Computed values

Formula  Space group  System  Functional  Remark  Result  measured
TiCoAg2  P4mm  -  PET-OMat-S (machine-learned potential)  without LO-TO splitting  highest optical phonon frequency at Γ 255 cm⁻¹  -
ordered In0.5Ga0.5P  P3m1, No. 156  under uniaxial strain of +2.4% in the [0001] direction  PET-OMAD-S (machine-learned potential)  -  strain energy E_s 5.481 meV atom⁻¹; uniaxial stress (+ tensile, − compressive) 3.206 GPa  -
TiNbWAl5  P4/mmm, No. 123  -  PBEsol  -  formation enthalpy -0.23 eV per atom  -
HT-LCO  -  -3% (10-10) biaxial strain  PBEsol+U  -  strain energy E_s 16.90 meV atom⁻¹; mean in-plane stress (negative in compression) -11.33 GPa  -
ordered In0.5Al0.5P  P3m1, No. 156  -  GW (G0W0 from PBE)  -  theoretical band gap E_g 2.13 eV  In0.5Al0.5P (alloy, F-43m): smallest direct gap = 2.61 eV (film, 6e+17 carriers per cm³, p-type cladding layer in laser structure, photoreflectance)
ordered Sc0.5In0.5N  R-3m, No. 166  -  r2SCAN+rVV10  -  theoretical E_g (direct) 3.018 eV  -
WGeSi  I4mm, No. 107  -  r2SCAN  -  N(E) within ~0.2 eV of E_F 0.102 states/eV per atom; G_VRH 175.1 GPa; modulus of elasticity (Hill average) 411.0 GPa; elastic constant C11 394.5 GPa; elastic constant C12 123.0 GPa; elastic constant C13 97.05 GPa  -
epsilon-Ti2N  P42/mnm  +2.4% uniaxial strain along [110], other dimensions held  PBEsol  -  electron-phonon coupling strength λ 0.355; electronic MFP λ_e (T = 300 K) 5.693 nm  -